DFT results

wurtzite gallium(III) nitride, fluorine-fluorine pair (F(i)–F(i)), charge -1, spin 1/2, about Cs symmetry, nucleus: Ga with 4 N at 1.96 to 1.97 Å, 2.46 Å from the atom with the most spin | DD-PBE0 on HSE06 geometries (remark: the isotropic part lacks core polarization) | isotropic ⁶⁹Ga hyperfine coupling a -79.0 MHz | axial ⁶⁹Ga hyperfine coupling b (A∥ = a + 2b) 2.51 MHz